Calculated properties

Calculations on an O vacancy with 2 N in place of 2 O beside it near the interface of orthorhombic Hf0.5Zr0.5O2(100) on amorphous SiO2 (0.7 Å beyond interface 1, inside orthorhombic Hf₀.₅Zr₀.₅O₂) with r²SCAN (remark: one site in one model; a metastable level in HSE06; involves a charge at which two N have bonded as N2 or its anion; includes a wider rearrangement of the stack; its depth differs with its charge; the same calculation in HSE06 missed its lab check) yield a (+6/+5) charge transition level above the VBM of orthorhombic Hf₀.₅Zr₀.₅O₂ of 0.96 eV.